Calculations on tetragonal Ti₄VN₄ (space group No. 87) with r2SCAN meta-GGA yield a largest atomic moment of 1.22 μB, a magnetisation of 0.17 T, a size of the spin polarisation at Fermi level of 36 % and a lead of parallel spins over the best other order of 31 meV per magnetic atom. Calculations on cubic Au₄Be₃ (space group No. 229) with r2SCAN meta-GGA yield a magnetic moment of 0.00 μB/atom. Calculations on the (110) surface of AgBiO2 (space group Pca21) with r2SCAN+rVV10 yield an ionization potential of 4.71 eV. With r2SCAN meta-GGA, we obtain for trigonal Hg₂SeS (space group No. 156) a volume of 27.9 Å³/atom.